Simulation summary

formula  space group  case  theory  remark  result
Ca3Ga2N4  C2/c, monoclinic  Ga_{Ca}, Wyckoff 4e, x = 0, y = 0.1, z = 0.25  r2SCAN with HSE06 band edges  -  number of unpaired electrons in the +1 charge state 0.00; number of unpaired electrons in the 0 charge state 1; number of unpaired electrons in the -1 charge state 0.00
YSc3O6  Ia-3  Y vacancy  r2SCAN with HSE06 band edges  -  number of unpaired electrons in the +2 charge state 1; number of unpaired electrons in the +1 charge state 0.00; number of unpaired electrons in the 0 charge state 1; number of unpaired electrons in the -1 charge state 0.00; number of unpaired electrons in the -2 charge state 1; number of unpaired electrons in the -3 charge state 0.00
RbNa2TmF6  R3  F vacancy, site 9b at 0.01 0.34 0.13  r2SCAN with HSE06 band edges  -  number of unpaired electrons in the +1 charge state 0.00; number of unpaired electrons in the 0 charge state 1; number of unpaired electrons in the -1 charge state 0.00
SnTa2O6  C2/c, monoclinic  W_{Ta}  r2SCAN with HSE06 band edges  -  number of unpaired electrons in the +1 charge state 0.00; number of unpaired electrons in the 0 charge state 1; number of unpaired electrons in the -1 charge state 2
CdZnSe2  P-4m2  Zn vacancy  r2SCAN+rVV10 with HSE06 band edges  further charges may be stable  number of unpaired electrons in the +2 charge state 0.00; number of unpaired electrons in the -1 charge state 1; number of unpaired electrons in the -2 charge state 0.00
Mg6ZrO8  Fm-3m, cubic  Co_{Zr}  r2SCAN with HSE06 band edges  The perfect crystal gains by a distortion that a defect or a carrier set off in another calculation, so it is probably unstable at 0 K, and these numbers are for the undistorted form; Its formation energy is below zero at every Fermi level, so either the crystal takes up this defect in bulk, or a competing phase that would limit it isn't listed  number of unpaired electrons in the +1 charge state 2; number of unpaired electrons in the 0 charge state 1; number of unpaired electrons in the -1 charge state 0.00; number of unpaired electrons in the -2 charge state 3
In2TiO5 (indium titanate)  Pnma, orthorhombic  Mg_{In}, 4c position, (x, y, z) = (0.17, 0.25, 0.74)  r2SCAN with HSE06 band edges  further charges may be stable  number of unpaired electrons in the +2 charge state 1; number of unpaired electrons in the -1 charge state 0.00
rock-salt MgSe  Fm-3m  Fe on Mg's site  r2SCAN with HSE06 band edges  -  number of unpaired electrons in the +1 charge state 5; number of unpaired electrons in the 0 charge state 4; number of unpaired electrons in the -1 charge state 3
Sr4BiI5  C2/m  La on Sr's site, site 4i at 0.5 0 0.76  r2SCAN+rVV10 with HSE06 band edges  further charges may be stable  number of unpaired electrons in the +1 charge state 0.00; number of unpaired electrons in the 0 charge state 1
ZnAu2F8  P21/c, monoclinic  Cl_{F}, Wyckoff 4e, x = 0.44, y = 0.7, z = 0.28  r2SCAN with HSE06 band edges  -  number of unpaired electrons in the +1 charge state 1; number of unpaired electrons in the 0 charge state 0.00
M'-type lutetium tantalate  -  Lu_{Ta}  r2SCAN with HSE06 band edges  further charges may be stable  number of unpaired electrons in the 0 charge state 2; number of unpaired electrons in the -1 charge state 1; number of unpaired electrons in the -2 charge state 0.00
La2YRhO6  P21/c, monoclinic  Mg_{La}  r2SCAN with HSE06 band edges  -  number of unpaired electrons in the 0 charge state 1; number of unpaired electrons in the -1 charge state 0.00
CaBi4O9  P2/c, monoclinic  V_{O}, 2f position, fractional coordinates 0.5, 0.43, 0.25  r2SCAN with HSE06 band edges  further charges may be stable; From another starting structure this defect rearranged the whole cell, so a lower form exists, its energies are upper limits, and its levels may be wrong  number of unpaired electrons in the +2 charge state 0.00; number of unpaired electrons in the 0 charge state 0.00; number of unpaired electrons in the -1 charge state 1; number of unpaired electrons in the -2 charge state 0.00
AgCuCdSnSe4  I-4, tetragonal  Sb_{Sn}  r2SCAN+rVV10 with HSE06 band edges  -  number of unpaired electrons in the +1 charge state 0.00; number of unpaired electrons in the 0 charge state 1
Ag3Cu3P2S8  P1, triclinic  Mn_{Cu}, site 1a: 0.49 0.86 0.75  r2SCAN with HSE06 band edges  -  number of unpaired electrons in the +1 charge state 5; number of unpaired electrons in the 0 charge state 4; number of unpaired electrons in the -2 charge state 4
Na5Hf2F13  C2/m, monoclinic  Na_{Hf}  r2SCAN with HSE06 band edges  -  number of unpaired electrons in the 0 charge state 3; number of unpaired electrons in the -1 charge state 2; number of unpaired electrons in the -2 charge state 1; number of unpaired electrons in the -3 charge state 0.00
SrMgF4  Cmc21  Li on Mg's site  r2SCAN with HSE06 band edges  further charges may be stable  number of unpaired electrons in the 0 charge state 1; number of unpaired electrons in the -1 charge state 0.00
chalcopyrite MgSiAs2  I-42d  Al on Si's site  r2SCAN with HSE06 band edges  further charges may be stable  number of unpaired electrons in the 0 charge state 1; number of unpaired electrons in the -1 charge state 0.00
PdSe2 (palladium diselenide)  P21/c, monoclinic  I_{Se}  r2SCAN+rVV10 with HSE06 band edges  -  number of unpaired electrons in the +1 charge state 0.00; number of unpaired electrons in the 0 charge state 1; number of unpaired electrons in the -1 charge state 0.00
LiNbO3-type magnesium metastannate  -  Sn_{i}  r2SCAN with HSE06 band edges  further charges may be stable  number of unpaired electrons in the +4 charge state 0.00; number of unpaired electrons in the +3 charge state 1
ZrO2 (zirconia)  Pca21, orthorhombic  Ni_{i}  r2SCAN with HSE06 band edges  further charges may be stable  number of unpaired electrons in the +4 charge state 0.00; number of unpaired electrons in the +3 charge state 1; number of unpaired electrons in the +2 charge state 2; number of unpaired electrons in the +1 charge state 1; number of unpaired electrons in the 0 charge state 0.00; number of unpaired electrons in the -2 charge state 0.00
Sr2Bi2O7  Imma, orthorhombic  Sn_{Bi}, 4d position, fractional coordinates 0.25, 0.25, 0.75  r2SCAN with HSE06 band edges  -  number of unpaired electrons in the +1 charge state 0.00; number of unpaired electrons in the 0 charge state 1; number of unpaired electrons in the -1 charge state 0.00
GaAs (gallium arsenide)  -  Na_{Ga}  r2SCAN with HSE06 band edges  further charges may be stable  number of unpaired electrons in the 0 charge state 0.00; number of unpaired electrons in the -1 charge state 1; number of unpaired electrons in the -2 charge state 0.00
Mg3P2  Ia-3  Li on Mg's site  r2SCAN with HSE06 band edges  further charges may be stable  number of unpaired electrons in the +3 charge state 0.00; number of unpaired electrons in the 0 charge state 1; number of unpaired electrons in the -1 charge state 0.00
triclinic niobium trisulfide  -  As_{S}, Wyckoff site 2i, x = 0.04, y = 0.13, z = 0.84  r2SCAN+rVV10 with HSE06 band edges  -  number of unpaired electrons in the +1 charge state 0.00; number of unpaired electrons in the 0 charge state 1; number of unpaired electrons in the -1 charge state 0.00
Ba4PtTi2O10  Cmce, orthorhombic  V_{Ba}, site (0, 0.23, 0.1), multiplicity 8, Wyckoff letter f  r2SCAN with HSE06 band edges  further charges may be stable  number of unpaired electrons in the -1 charge state 1; number of unpaired electrons in the -2 charge state 0.00
Sr3Ga2P4  C2/c  O on P's site, site 8f at 0.16 0.08 0.58  r2SCAN with HSE06 band edges  -  number of unpaired electrons in the +1 charge state 0.00; number of unpaired electrons in the 0 charge state 1; number of unpaired electrons in the -1 charge state 0.00
Ca3SiO  Pnma  O on Si's site  r2SCAN with HSE06 band edges  further charges may be stable  number of unpaired electrons in the +1 charge state 1; number of unpaired electrons in the 0 charge state 0.00
BaMg5Bi4  P-3m1  O on Bi's site, site 2d at 1/3 2/3 0.4  r2SCAN+rVV10 with HSE06 band edges  -  number of unpaired electrons in the +1 charge state 0.00; number of unpaired electrons in the 0 charge state 1; number of unpaired electrons in the -1 charge state 0.00
Na6CdCl8  Fm-3m  Cd on Na's site  r2SCAN with HSE06 band edges  -  number of unpaired electrons in the +1 charge state 0.00; number of unpaired electrons in the 0 charge state 1; number of unpaired electrons in the -1 charge state 0.00
mullite-type Bi2Al4O9  -  Sn_{Bi}  r2SCAN with HSE06 band edges  -  number of unpaired electrons in the +1 charge state 0.00; number of unpaired electrons in the 0 charge state 1; number of unpaired electrons in the -1 charge state 0.00
scheelite-type calcium molybdate  -  Ca_{Mo}  r2SCAN with HSE06 band edges  -  number of unpaired electrons in the -4 charge state 0.00